formula  space group  case  method  remark  calculated band gap [eV]  observed
Se  P3<sub>1</sub>21  -2.25% biaxial strain in the (0001) plane, other dimensions held  PBE+D3(BJ)  -  0.36  unstrained Se (hexagonal, P3121): band gap = 1.74 eV (300 K)
HfW<sub>2</sub>N<sub>3</sub>  P2/m  -  DFT-PBE  doubtful: it relaxed to a cell whose proportions differ from the given one's by over 8%  0.00  -
ordered CuIn<sub>0.5</sub>Ga<sub>0.5</sub>Se<sub>2</sub>  I-4  -  DFT-r2SCAN  -  0.32  -
In<sub>2</sub>TlAlSb<sub>4</sub>  P-4m2  -  revTPSS  -  0.00  -
SrLaGaO4  I4mm  -1% uniaxial strain along [110]  PBE0@PBE  -  5.94  -
tetragonal γ-LiAlO<sub>2</sub>  -  -0.5% biaxial strain in the (001) plane  DFT-r2SCAN  -  5.47  -
MgMnSe<sub>2</sub>  P-4m2  at 1 GPa  r2SCANh  -  3.61  -
SnGeSe4  P-3m1  -  PBE+D3(BJ)  -  0.00  -
LiIO3  P63  -  PW91  -  2.52  optical gap = 4.0 eV (single crystal, approximate one-photon absorption edge)
Mg5S4Se  I4/mmm  -  DFT-HSE06  -  3.58  -
TiSiO4  P2  +3% biaxial strain in the (010) plane  revTPSS  -  3.72  -
ordered In<sub>1.5</sub>Al<sub>0.5</sub>O<sub>3</sub>  R3  -3.6% biaxial strain in the (0001) plane, other dimensions held  HSE06@PBE  -  3.87  -
Zn<sub>6</sub>S<sub>5</sub>Se  P-4m2  +4.5% uniaxial strain along [110]  HSE06@PBE  -  2.96  -
Fe<sub>4</sub>CoPdNi<sub>2</sub>  Amm2  +4.5% biaxial strain in the (001) plane  DFT-PBEsol  -  0.00  -
MnFeNi  Fmm2  -  DFT-PBE  -  0.00  -
ScAl<sub>2</sub>N<sub>3</sub>  P6<sub>3</sub>mc  +1.12% shear strain between [1-100] and [11-20]  DFT-PBEsol  -  3.19  -